Within Boltzmann equation in PET-MAD, on a structure that the potential relaxed and DFT didn't, Rb3In3Ge12Si8 (space group Pm-3n) (temperature: 300) is found to have a coherence fraction κ_C/κ_L at room temperature (MLIP, BTE) of 7.33 %, a 4ph share of the total scattering rate of heat-carrying phonons at room temperature (phonon BTE with an ML potential) of 6.8 %, a mean free path above which phonons carry half of the heat at room temperature (Boltzmann transport, machine-learned potential) of 63.1 nm, an a-axis lattice thermal conductivity at room temperature (BTE, machine-learned potential) of 2.27 W/m·K, a bb component of the lattice thermal conductivity tensor at room temperature (BTE with MLIP force constants) of 2.27 W/m·K and a lattice thermal conductivity κ_L in the c direction at room temperature from the phonon BTE with a machine learning interatomic potential of 2.27 W/m·K.

Within DFT (r2SCAN), the (001) surface of CaCd3Ti2Sn2O12 (space group P1) is found to have a surface energy σ of 1.21 J/m^2.